DFT results

Compound, Functional, Result
trigonal HfSe2 (0001) with a monoclinic NbSb2 (10-1) overlayer, r²SCAN+rVV10, minimum interfacial distance 3.39 angstrom; interface dipole potential step ΔV -0.28 eV
rhombohedral LaAlO3 (01-12) with a hexagonal Zr5Ge3 (10-10) overlayer, r²SCAN+rVV10, minimum interfacial distance 2.03 angstrom
rhombohedral SmSI (0001) with a D8m V5Si3 (110) overlayer, r²SCAN+rVV10, minimum interfacial distance 2.89 angstrom; interface dipole potential step ΔV 0.47 eV
Fd-3m Si(100) on Pnma Ba3GeO(010), r²SCAN+rVV10, minimum interfacial distance 1.67 angstrom
trigonal SnSe2 (0001) with an α-Ta (110) overlayer, r²SCAN+rVV10, minimum interfacial distance 2.52 angstrom; interface dipole potential step ΔV -0.59 eV
P42/mnm TaO2(110) on P-4m2 InGaAs2(100) [zincblende (110)], r²SCAN+rVV10, minimum interfacial distance 1.91 angstrom; interface dipole potential step ΔV -0.42 eV
tetragonal ScPO4 (100) with a tetragonal TaAs (101) overlayer, r²SCAN+rVV10, minimum interfacial distance 2.19 angstrom; interface dipole potential step ΔV 0.25 eV
rosiaite-type PbSb2O6 (11-20) with a trigonal TiSe2 (0001) overlayer, r²SCAN+rVV10, minimum interfacial distance 2.97 angstrom; interface dipole potential step ΔV -0.17 eV
InSe (0001) [P-6m2] with an orthorhombic ScGe (001) overlayer, r²SCAN+rVV10, minimum interfacial distance 2.80 angstrom; interface dipole potential step ΔV -0.56 eV
pyrochlore La2Zr2O7 (110) with a fcc Au (111) overlayer, r²SCAN+rVV10, minimum interfacial distance 2.20 angstrom; interface dipole potential step ΔV 1.41 eV
hexagonal WS2 (0001) with a trigonal Ni2In3 (0001) overlayer, r²SCAN+rVV10, minimum interfacial distance 2.86 angstrom; interface dipole potential step ΔV -0.22 eV
cubic RbMnF3 (111) with a hexagonal Hf3Al3C5 (0001) overlayer, r²SCAN+rVV10, minimum interfacial distance 1.69 angstrom; interface dipole potential step ΔV -2.00 eV